First-principles data

Crystal  Case  Method  Remark  Result
substitutional Rh on the W site in freestanding 2H-WSe<sub>2</sub> monolayer  -  rev-vdW-DF2  -  most stable charge with Fermi level in mid gap 0.00 e
bare TiN(100)  reaction [C4H10O3P]* + Ru(PhEt)(Et-chd) → [C4H10O3P]Ru(PhEt)* + Et-chd (Ru(PhEt)(Et-chd) = (1-ethyl-1,4-cyclohexadiene)(ethylbenzene)ruthenium) at a full inhibitor layer of butylphosphonic acid (bound by BuPO3H2 → PC4H10O3* + ½ H2; 5.6 per nm²), less one molecule per cell,, 1.78 nm² cell, gas at 10 Pa  transition-state theory on rev-vdW-DF2//r2SCAN+rVV10  not checked against measurements; from a constrained structure, not a true saddle; its electronic state is in doubt; the final products' energy is unknown; with estimated vibrations  log10 of the net rate per site in s⁻¹, ignoring competing reactions (150 °C) -68.0; log10 of the net rate per site in s⁻¹, ignoring competing reactions (250 °C) -55.3; log10 of the net rate per site in s⁻¹, ignoring competing reactions (350 °C) -46.6